* CdSrH4F8 [F222]: DFT-HSE06 CBM effective mass 0.63 mₑ
* Li2IrBr2Cl4 [P-1], -1% biaxial strain in the (001) plane: r2SCAN+D3(BJ) largest Br–ligand distance in the first coordination shell 2.709 angstrom, out-of-plane strain normal to (001) 0.608 %
* Ni3PdTi2HfSb4 [Pm]: MS-B86bl V/N 18.3 Å³ per atom
* Al2CuNi [Cmme]: DFT-PBEsol density of states N(E) averaged over approximately E_F ± 0.2 eV 0.308 states/eV per atom
* Zn2AgHf [Fm-3m], at the lattice parameters of LaAgZn2: DFT-PBEsol bulk modulus K 33 GPa
* PtMn3 [Pm-3m]: SevenNet-l3i5 (machine-learned potential) (remark: not the ground state) formation energy -0.03 eV/atom
* MoCa2O5 [C2]: CHGNet 0.3.0 (machine-learned potential) V/N 15.6 Å³ per atom
* MgCoIr2B [P4/mmm]: DFT-PBEsol V/N 12.6 Å³ per atom